Si0.5Ge0.5(100) with coadsorbed OH (on every dimer Si) and H (on every dimer Ge) in an alternating-side pattern along the row, etch step (*GeH)(*Si)2Si(OH) + H2O(g) + H2O(g) → (*Si)2Si(OH)2 + *GeH2 + H2O(g) (H2O breaking the Si-Ge dimer bond, with a second H2O as the proton's relay), at the Si that starts bonded to O at 1.66, Si at 2.35, Si at 2.36 and Ge at 2.47 Å, whose 2.47 Å bond breaks, 1.22 nm² cell | rev-vdW-DF2//r2SCAN+rVV10 (remark: r2SCAN+rVV10 missed its lab check on barriers; one random arrangement of the alloy) | ΔE‡ relative to the adsorbed reactants 1.08 eV | saddle-point energy relative to the separated-reactant asymptote -0.20 eV | reverse barrier from the adsorbed products 1.05 eV
amorphous indium-gallium oxide (2:1 In:Ga), Ga atom (bonded to 5 O at 1.87 to 2.04 Å), defect-free, quenched sample 5 | LAK on r2SCAN geometries (remark: such values missed their lab check; a learned potential made the glass) | C_Q (e²qQ/h) of ⁷¹Ga 16.3 MHz
otherwise H-covered Si(110), band of the bend of SiH bonded to Ge and two Si (2 modes per cell) at the reacting site after the step Cl* + H* → HCl(g) (at two bonded surface atoms (Ge-Cl and Ge-H)), 1.3 nm² cell | rev-vdW-DF2 (remark: not checked against measurements; the product may have lower forms) | IR band intensity per simulation cell (electric field along the surface normal) 2.0 km/mol
cubic Y2O3 (space group Ia-3), Bi on Y's site, charge -1, spin 1/2, on the Y site with 6 O at a mean 2.28 Å, about C3 symmetry, nucleus: Bi with 6 O at 2.37 to 2.61 Å, part of the defect and with the most spin | HSE06 (remark: this charge is never the stable one) | atomic spin population (Voronoi partitioning) 0.461 electrons | integrated s spin density inside the atomic PAW sphere -0.003 electrons | l = 1 component of the spin population in the atom's PAW sphere 0.292 electrons | d-orbital spin population in the atom's PAW sphere 0.003 electrons
excess oxygen atom in a-Ti42Si8N50, in one cell, at the most stable site, with nearby atoms Si 1.64, Ti 2.10, Ti 2.21 Å away | r2SCAN (remark: a most stable site has a host atom moved to another place, and a lower one may have been missed; a learned potential made the glass) | oxygen vibrational wavenumber in the fixed host (lowest of three modes) 329 cm⁻¹ | vibrational wavenumber of O in the frozen host (intermediate of three modes) 359 cm⁻¹ | wavenumber of the highest of three localised oxygen modes in a rigid host 733 cm⁻¹
Gd-doped, O-deficient tetragonal ZrO2 (P42/nmc) with Gd on 12.5% of cation sites and compensating vacancies on 3.12% of O sites, clamped to the polar phase's (111) plane at -2% biaxial strain, in its own lowest orientation, one quasi-random Zr28Gd4O62 cell | LDA (remark: the same calculation in r2SCAN+rVV10 missed its lab check) | energy relative to the antipolar Pbca film -65.0 meV per formula unit
interstitial C near the interface of nitrided SiO2 on the polar faces of 4H-SiC, 0.6 Å into the amorphous SiO2 from interface 2, the C face, (000-1), of 4H-SiC against nitrided SiO2, bonded to 1 C + 1 O at charge +2, bonded to 1 C + 1 O + 1 Si at charge -2 | HSE06 (remark: one site in one model; the defect moves or rebonds away from this site; this method missed its lab check) | isotropic C-13 hyperfine coupling of the atom with the most spin at charge state -1 93.3 MHz
Ni(CH2CHCH2)2 adsorbed on Ni/Si-terminated NiSi(111) precovered with 1.7 CH2CHCH2 per nm², 1.16 nm² cell | RPBE//rev-vdW-DF2 (remark: the same calculation in rev-vdW-DF2 missed its lab check on clean surfaces; the layer rearranges into a higher form than its reference, and a lower one may exist; it binds differently on the clean surface) | change in E_ads with respect to the pristine surface (positive = less strongly bound) 1.39 eV